compound	symmetry	case	functional	ionization potential [eV]
Sr5Sb3F	I4/mcm, no. 140	(112) surface plane, Sb-terminated, with Sr beneath, from the bulk band edges	r2SCAN+rVV10	3.53